Simulation summary

At the HSE06 on r2SCAN+rVV10 geometries level, an α-In2Se3-type monolayer of Ga2S3 in its polar form (the polar form is taken with its fourfold metal below and sixfold above, in an applied vertical field D/ε0, positive upward, atoms held fixed) (remark: not checked against measurements) shows a calculated band gap at -2 V/nm of 2.787 eV, a calculated band gap at 0 V/nm of 2.755 eV and a calculated band gap at 2 V/nm of 2.696 eV.
According to HSE06-D3(BJ)//r2SCAN+rVV10, HfCl4 adsorbed on a full inhibitor layer of bis(dimethylamino)dimethylsilane (bound by SiMe2(NMe2)2 + H* → SiC4H12N* + C2H7N; 2.1 per nm²) on a-SiO$_2$ slab with 4.1 surface OH per nm² (lateral cell area: 1.45 nm²) (remark: not checked against measurements; one patch of a glass that a learned potential made; the slab has a lower form) has a molecular adsorption energy (negative if bound) of -1.06 eV.
According to r2SCAN with semicore states, an In atom (bonded to 5 O at 2.12 to 2.20 Å) in amorphous In-Ga-Zn oxide (In:Ga:Zn = 1:1:4) (defect-free, quenched sample 1) (remark: such values missed their lab check, which had only other elements; a learned potential made the glass) has a quadrupole coupling C_Q of ¹¹⁵In of 240 MHz.
According to rev-vdW-DF2//r2SCAN+rVV10, an inhibitor layer of aniline (bound by aniline + NH2* → C6H6N* + NH3) on amino-functionalized HfO$_2$(001) (monoclinic phase, μ-NH$_2$ coverage 3.8/nm², μ-OH coverage 3.8/nm²) (lateral cell area: 1.06 nm²) (remark: r2SCAN+rVV10 missed its lab check on layers' densities and losses; the slab has a lower form) has a reaction energy per added molecule (from 0 to 0.9 per nm²) of 0.01 eV, a reaction energy per added molecule (from 0.9 to 1.9 per nm²) of -0.06 eV, a reaction energy per added molecule (from 1.9 to 2.8 per nm²) of -0.08 eV and a reaction energy per added molecule (from 2.8 to 3.8 per nm²) of -0.18 eV.